First-principles data

HfZr$_2$Ti$_2$N$_5$ (R3m), +1.6% biaxial strain in the (0001) plane by DFT (PBEsol) → out-of-plane strain normal to (0001) -1.280 %
demicheleite-(Br) (BiSBr) by r²SCAN+D4 → electron effective mass 0.43 m₀
NbHfSr2O6 (Pmmm) by DFT (r2SCAN) → DOS within ~0.2 eV of E$_F$ 0.239 states/eV per atom
FeTaO$_2$Se$_2$ (P2/m), -1.5% uniaxial strain along [001] by PET-OMat-S (machine-learned potential) → elastic strain energy 1.404 meV atom⁻¹, uniaxial stress (tension positive) -1.550 GPa